compound, system, method, remark, harmonic vibrational frequency of the band's lowest mode [1/cm], harmonic wave number of the uppermost mode in the band [1/cm], harmonic frequency (E ⊥ surface) [1/cm], harmonic IR band position for light polarized parallel to the surface [1/cm]
α-cristobalite SiO2(101) with 2.4 OSiMe3 and 2.4 OH per nm², "band of the antisymmetric C-H stretch of CH3 bonded to Si (4 modes per cell) at the reacting site before the step O-H* + SiMe3(NMe2) → O-SiMe3* + HNMe2, 1.6 nm² cell", r2SCAN+rVV10, such values missed their lab check in r2SCAN+rVV10; one of several forms of this termination, 3079, 3121, 3086, 3112